Simulation summary

Ra3Sr3S2O4 in P-1; DFT-r2SCAN (remark: doubtful: the cell and its end members may not have kept one structure); energy relative to the composition-weighted average of RaSrS2 and RaSrO2 in their R-3m forms 105.9 meV/atom